Formula  Space group  System  Method  Remark  Result
NiPtGeSi  Pmn21  -  DFT (PBEsol)  -  ΔHf -0.52 eV atom⁻¹
hafnium oxide  -  (001) surface slab, about 8 Å thick, with V for the outermost Hf  DFT (PBEsol)  -  CBM depth below vacuum 4.14 eV
WTa2S6  Cm  -  DFT (LDA)  doubtful: it includes the strain energy of another functional's geometry  ΔHf -1.16 eV atom⁻¹
AlScN2  P3m1  -  DFT (PBEsol)  -  calculated max. energy gap near EF 3.219 eV; calculated energy gap between occupied and unoccupied states 3.219 eV
(1 0 0) PbPd2Y2 surface  P4/mbm  3.9 Å film  DFT (PBEsol)  -  specific surface energy 1.36 J m⁻²
InGa2As3  Imm2  (100) surface, 6.1 Å film  r2SCAN+D3(BJ)-ATM  -  ionization potential 5.19 eV
InScN2  R-3m  -  PET-OMAD-S (machine-learned potential)  -  cell volume per atom 11.8 Å³ per atom
ZrHfS4  P2/m  -  PBE+D3(BJ)  -  hole effective mass (harmonic mean over directions) 0.636 m_0
CeZr3O8  Pm-3m  -  SevenNet-l3i5 (machine-learned potential)  -  θD^el 548.6 K
Ti2ZrHfSi4Ge4  P2  -  DFT (r2SCAN)  -  ΔHf -0.44 eV atom⁻¹
(11-20) ZnCd2HgO4 surface  P3m1  8.7 Å film  SevenNet-0 (machine-learned potential)  -  specific surface energy 0.43 J m⁻²
aluminum diboride  P6/mmm  -  DFT (PBEsol)  -  N(E) within ~0.4 eV of EF 0.127 states/eV per atom
HfCd2GeO6  R3  -  DFT (PBE)  -  ΔHf -1.95 eV atom⁻¹
C1b SnMnAu  -  neutral Sn on the Mn site, 24-atom cell  BLYP  -  N(E) within ~0.4 eV of EF 0.337 states/eV per atom; spin polarisation near the Fermi level 13.53 %; total spin moment per cell 27.83 μB; max. atomic spin moment ms 3.875 μB
HfSiC2  R3m  -  DFT (PBEsol)  -  cell volume per atom 13.0 Å³ per atom
In2Sc2YN5  C2/m  neutral missing N atom (next to 3 In, 1 Sc and 2 Y), 30-atom cell  hybrid DFT (HSE06)  doubtful  total spin moment per cell 1 μB
(0 0 1) wolframite-type scandium tantalate surface  -  7.6 Å film  MACE-MPA-0 (machine-learned potential)  -  specific surface energy 1.29 J m⁻²
Mo2W3Si10  Fmmm  -  WC  -  N(E) within ~0.4 eV of EF 0.124 states/eV per atom
GeSb2S2Te2  R3m  -  DFT (LDA)  -  lowest zone-center optical phonon frequency (negative if imaginary) 41.16 cm-1
Na2AuSn  F-43m  neutral Au vacancy, 32-atom cell  WC  -  N(E) within ~0.4 eV of EF 0.355 states/eV per atom
Co3RuSi4  R3  Zn-on-Co substitution, 1 in 12  DFT (PBE)  doubtful  N(E) within ~0.4 eV of EF 0.398 states/eV per atom
CoPI  Pca21  -  DFT (LDA)  doubtful: it includes the strain energy of another functional's geometry  ΔHf -0.19 eV atom⁻¹
In2Si2O7  C2/m  (110) surface, 10.4 Å film  DFT (PBEsol)  -  CBM depth below vacuum 4.99 eV
BaSr2Ti3O9  P-3m1  -  hybrid DFT (HSE06)  -  calculated max. energy gap near EF 3.201 eV; calculated energy gap between occupied and unoccupied states 3.201 eV
RuTiO3  R3c  -  MACE-MPA-0 (machine-learned potential)  -  cell volume per atom 10.4 Å³ per atom
Ga7P4Sb3  R3  -  DFT (PBE)  -  cell volume per atom 24.3 Å³ per atom
GaScO3  Cm  neutral missing Sc atom (6-fold site), 30-atom cell, from the pure elements  DFT (PBE)  -  ΔEf 11.90 eV
(0 1 0) TiGeO4 surface  Cmmm  9.6 Å film  DFT (PBE)  -  CBM depth below vacuum 6.97 eV
(0 0 1) AgTi2 surface  I4/mmm  6.0 Å film  PET-MAD-S 1.6 (machine-learned potential)  -  specific surface energy 3.09 J m⁻²
CuNaSe  P4/nmm  neutral missing Na atom, 24-atom cell, from the pure elements  RPBE  doubtful: it includes the strain energy of another functional's geometry  ΔEf 1.34 eV
TaNbAl6  C2/m  (010) surface, 9.6 Å film  DFT (PBEsol)  -  N(E) within ~0.2 eV of EF 0.443 states/eV per atom
(1 1 0) rock-salt yttrium antimonide surface  Fm-3m  6.5 Å film  rev-vdW-DF2  doubtful: it includes the strain energy of another functional's geometry  specific surface energy 1.29 J m⁻²